Simulation summary

With DFT (r2SCAN), we obtain for LaAu6Ga4 in P-6m2 a formation energy of -0.44 eV/atom. With DFT (r2SCAN), we obtain for Al2AgCu5 in Pbam, no. 55 a formation energy of -0.12 eV/atom. With r2SCAN+rVV10, we obtain for C4H10Cl4O2W in Cc, no. 9 a formation energy of -0.53 eV/atom. Calculations on Al16Pt9Y2 in Immm, no. 71 with DFT (r2SCAN) yield a formation energy of -1.06 eV/atom. Calculations on Zr3Se4 in Cmmm, no. 65 with DFT (r2SCAN) yield a formation energy of -1.49 eV/atom. Calculations on MnFe3Cr2P6O24 in P1, no. 1 with r2SCAN+U yield a formation energy of -2.26 eV/atom. With DFT (r2SCAN), we obtain for Sr2Pd4InSb3 in P-4m2 a formation energy of -0.83 eV/atom. With DFT (r2SCAN), we obtain for NaHg3F8 in Pm-3m a formation energy of -1.70 eV/atom.